Simulation summary

- ZrSiO4 [I41/amd], Cd on Si's site: r²SCAN distance from the Cd atom to its nearest neighbour, O (charge +2) 2.04 Å, displacement of the Cd atom from the lattice site (charge +2) 1.67 Å, distance from the Cd atom to its nearest neighbour, O (charge +1) 2.01 Å, displacement of the Cd atom from the lattice site (charge +1) 1.38 Å, distance from the Cd atom to its nearest neighbour, O (charge -1) 1.95 Å, displacement of the Cd atom from the lattice site (charge -1) 0.56 Å